Calculated properties

crystal; symmetry; system; functional; remark; result
cubic nickel monoaluminide; Pm-3m, no. 221; uniaxial tension along [100] superimposed on a constant hydrostatic pressure of 4 GPa, other stress components relaxed, stress and strain relative to the hydrostatic state; DFT-r2SCAN; "not checked against measurements; in r2SCAN an instability sets in before the peak"; "ideal tensile strength (ITS, first local maximum in true stress) 49.2 GPa; engineering strain corresponding to the ideal tensile strength 62.5 %"
solid Mg(C2H12B2N)2(thf) (C2H12B2N has SMILES [BH3-][N+]([BH3-])(C)C); -; molecular crystal, space group Cc, 2 formula units per primitive cell; rev-vdW-DF2; -; "mean distance between bonded magnesium and oxygen atoms 2.039 Å; mean distance between bonded magnesium and boron atoms 2.516 Å; nearest B–H distance between neighboring molecules 2.81 Å; shortest H···H contact between neighboring molecules 2.23 Å; nearest C–H distance between neighboring molecules 2.94 Å"
gas-phase reaction Rh(CH2CHCH2)3 → Rh(CH2CHCH2) + CH2CHCH2CH2CHCH2; -; -; transition-state theory on ωB97M(2)//PBE0-D3(BJ) with Lindemann falloff; "the same calculation in ωB97M-V missed its lab check on main-group rates; the saddle lies below the separated products"; log10(k/s⁻¹) at 300 °C and 100 Pa N2 -2.7
NH3-mediated Al–N bond hydrolysis in Al(OH)2(H2O)–NHAl(OH)2(H2O) (AlN cluster model) in water; -; 3 more waters included explicitly, 1 mol dm⁻³ etchant, proceeds by hydrolysis; PBE0-D3(BJ)/SMD//B3LYP-D4; "this method missed its lab check; the change with temperature is unreliable; the metal has fewer neighbors than in many solids, so may react far more easily than its film; the metal may hold too few waters; ωB97M-V's barriers on metals are below measured ones; forms with a further bridge, which can be much lower, were left out"; log10 of the pseudo-first-order Eyring rate constant per bond in s⁻¹ at 80 °C and 1 mol/L etchant 4.5
AlN(0001) with three NH2 and one NH3 per four surface Al atoms; -; HfI4 adsorbed, slab cell with a surface area of 1.00 nm²; r²SCAN+rVV10; the polar slab has an unscreened field; "shortest adsorbate–surface Hf–N distance (Hf of the adsorbate, N of the surface) 2.24 Å; relative lengthening of the molecule's most elongated Hf-I bond upon adsorption 13 %; net Bader charge on the adsorbed molecule -0.09 e"
oxygen interstitial (O_i) in amorphous In2O3; -; site where the 0 charge state forms a peroxide anion, one O coordinated to three In at 2.22, 2.28 and 2.34 Å, the other to two In at 2.15 and 2.51 Å; DFT-r2SCAN; "a learned potential made the glass; not checked against measurements, and a related check on crystals missed; the RPA puts such levels lower in energy; one site in one model"; (-2/0) CTL below the CBM 0.24 eV
P-doped SiGe (F-43m, 2.2×10²⁰ cm⁻³, 0.926% of Si sites substituted); -; ordered alloy, neutral dopants in a periodic supercell, undoped r2SCAN lattice parameters, without SOC; TASK on r²SCAN geometries; not checked against measurements; electron Fermi energy referenced to the conduction band edge 0.097 eV
oxygen interstitial (O_i) in amorphous Ga2O3; -; where, in charge state 0, a peroxide bond joins an O with 1.95 and 2.01 Å bonds to Ga and an O with 2.02 and 2.13 Å bonds to Ga, E_F at the conduction band bottom, referenced to half the energy of O2; DD-PBE0; "a learned potential made the glass; not checked against measurements, and a related check on crystals missed; one site in one model"; "defect formation energy, q = 0 1.32 eV; defect formation energy, q = -2 -2.73 eV"
a free-standing (101) film of 2 cation layers cut from tetragonal (P42/nmc) ZrO2; -; indexed on a 3.6 × 3.6 × 5.2 Å cell, with 4 × (O replaced by 2 F) on each face per 45 Å² cell; r²SCAN+rVV10; "not checked against measurements; the film left that phase as it relaxed, and what it became depends on the search; the phase may yet survive in DFT"; average bond length d_avg in cation layer 1 from the surface (mean of both sides of the slab) 2.094 Å
gas-phase dissociative ionization e⁻ + Rh(CO)(CNMe) → Rh(CNMe)⁺ + CO + 2 e⁻; -; CNMe: methyl isocyanide; B2GP-PLYP-D3(BJ)//ωB97X-D3(BJ); not checked against measurements; thermochemical threshold at 0 K 8.63 eV
substitutional F at the O site in amorphous InGaZnO4; -; at an O site with original In–O bond lengths of 2.05, 2.06 and 2.12 Å; HISS; "a learned potential made the glass; not checked against measurements; one site in one model; includes a lasting rearrangement of the glass"; (-1/+1) CTL below the CBM -0.93 eV
gas-phase reaction Al(CH3)3 + Si(OCH3)(OSiH3)3 → Al(CH3O)(CH3)2 + Si(CH3)(OSiH3)3; -; "second reactant: a molecular model of a methoxy group; surface modeled: silica"; transition-state theory with Eckart tunneling on ωB97M-V//ωB97X-D3(BJ); not checked against measurements; "log10 P_rxn (per collision, T = 100 °C, high-pressure limit) -11.2; log10 P_rxn (per collision, T = 200 °C, high-pressure limit) -10.4; log10 P_rxn (per collision, T = 300 °C, high-pressure limit) -9.9; log10 P_rxn (per collision, T = 400 °C, high-pressure limit) -9.5"
loss of one I atom from adsorbed CH3I to the Hf/N-terminated HfN(100) surface, leaving CH3* and I*; -; -; optB88-vdW//rev-vdW-DF2; "the same calculation in rev-vdW-DF2 missed its lab check; no saddle, as the path falls straight to the products; a reactant or product has no intact minimum"; peak energy of the proposed reaction pathway with respect to the gaseous reactant -0.97 eV
insertion MoO2F2(g) + SiCl2(g) → MoO2(SiCl2F)F(g); -; -; PW6B95-D3(BJ)//ωB97X-D3(BJ); "the same calculation in ωB97M-V missed its lab check on transition metals' reaction enthalpies; a species has a lower, rearranged form"; enthalpy change of the reaction at 298 K -157.8 kJ/mol
Si(CH3)2(OH)* → Si(CH3)(OH)* + CH3* on Ru(0001); -; -; optB88-vdW//rev-vdW-DF2; not checked against measurements; surface reaction energy ΔE, each adsorbate in its own cell -0.29 eV
Er-doped m-HfO2 (P21/c), 6.25 cat% Er, with 1.56% compensating O vacancies; -; -2% biaxial strain relative to the polar phase's (001) plane, lowest-energy orientation for this phase, one Hf30Er2O63 SQS cell; HSE06 on r²SCAN+rVV10 geometries; "not checked against measurements; 4f levels left out"; calculated energy gap (counting any defect levels) 5.33 eV